First-principles data

Q: What does PBE+D3(BJ) give for ZnSn2CaO4 (I4mm, No. 107) (-1% biaxial strain in the (001) plane)?
A: The V/N is 17.5 Å³ per atom.

Task: estimate the WC result for ordered Ti0.5Zr0.5O2 (P-4m2, No. 115) (at 3 GPa).
Answer: V/N 10.3 Å³ per atom

Task: estimate the PBE result for Hf2CN (R-3m, No. 166).
Answer: V/N 12.1 Å³ per atom

Q: What does PBEsol give for FeRuBi2O6 (R3, No. 146) (+3.6% uniaxial strain along [0001])?
A: The V/N is 12.3 Å³ per atom.

Q: What does PET-OMat-S (machine-learned potential) give for RuFeCr2N (P4/mmm, No. 123) (+2% biaxial strain in the (110) plane)?
A: The V/N is 11.1 Å³ per atom.

Q: What does PBEsol give for ScInZn2O5 (P63/mmc, No. 194)?
A: The V/N is 12.5 Å³ per atom.

Task: estimate the PET-OMat-S (machine-learned potential) result for CrLiPO4 (I-4, No. 82).
Answer: V/N 12.6 Å³ per atom

Q: What does PET-OMAD-S (machine-learned potential) give for Mo2RuCuAl8 (Pmm2) (+2% biaxial strain in the (001) plane)?
A: The V/N is 18.1 Å³ per atom.